{"compound": "Ca₂TiZrO₆", "space_group": "#123", "system": "in the Pb₂TiZrO₆ lattice", "method": "r²SCAN", "computed bandgap [eV]": 2.77}
{"compound": "FePt₂Ni", "space_group": "#123", "system": "under uniaxial strain of -1.2% in the [001] direction", "method": "GGA-PBE", "net magnetic moment μ [Bohr magnetons per atom]": 1.06}